Crystal, Symmetry, Method, Result
ScRhIn, Pnma, r²SCAN, "5p orbital population per In atom (occupied states) 2.3; indium 5p band centre (filled states only, Fermi level at zero) -3.03 eV"
NaGaCl3, P21/c, r2SCAN+rVV10, enthalpy of formation -1.64 eV/atom